{"compound": "Nb2Sn3S6Se4", "space_group": "Cm", "system": "freestanding sheet, 1 layer thick", "method": "rVV10", "EA [eV]": 5.6}
{"compound": "keatite (SiO2)", "system": "Fe_{Si} center (site 1 of 2), substitution level 1/12", "method": "r²SCAN+SOC", "M_tot per cell [μB]": 3.999, "maximum local spin moment [μB]": 3.283, "largest magnitude of the atomic orbital moment μ_L [μB]": 0.007}
{"compound": "Pt12HfIn7", "space_group": "P3m1", "system": "large pair separation", "method": "r2SCAN", "closest separation of the Hf atom pair [Å]": 4.464}
{"compound": "2H-YCuO2", "system": "Ta_{Y} center, doped with 25% tantalum", "experimental value": "undoped YCuO2 (phase not stated): optical gap 3.5 eV", "method": "HSE03", "calculated maximum bandgap in the neighbourhood of the Fermi energy [eV]": 0.673, "calculated HOMO-LUMO energy gap ΔE_HL [eV]": 0.547, "M_tot per cell [μB]": 0.000, "maximum local spin moment [μB]": 0.001}